DFT results

Sr2InAlO5 in Cmc21, at T = 600 K; DFT (r2SCAN); median group velocity of heat-carrying phonons along the direction of lowest thermal conductivity: 2.3 km s⁻¹; median lifetime of the phonons responsible for heat conduction along the hardest heat-flow direction: 6.1 ps
PdPtS2 in Pmmm, holes; HSE06+SOC; absolute Seebeck coefficient S(T = 600 K) at doping level N = 1e+18 cm⁻³: 664 μV K⁻¹; absolute Seebeck coefficient S(T = 600 K) at doping level N = 1e+19 cm⁻³: 467 μV K⁻¹; absolute Seebeck coefficient S(T = 600 K) at doping level N = 1e+20 cm⁻³: 281 μV K⁻¹; absolute Seebeck coefficient S(T = 600 K) at doping level N = 1e+21 cm⁻³: 131 μV K⁻¹